{"compound": "Ti5Rh2In4 intermetallic", "space_group": "Pbam", "method": "r2SCAN meta-GGA", "Bader volume averaged over Ti sites [Å^3]": 12.0, "Bader volume averaged over Rh sites [Å^3]": 21.7, "Bader volume averaged over In sites [Å^3]": 23.1}
{"compound": "Cr6C2N", "space_group": "P-31m", "method": "r2SCAN meta-GGA", "V_zz at the N nucleus [×10²¹ V/m²]": -0.55, "asymmetry parameter of the electric field gradient at N": 0.58, "abs(C_Q) for N [MHz]": 0.272, "highest N NQR frequency [MHz]": 0.243}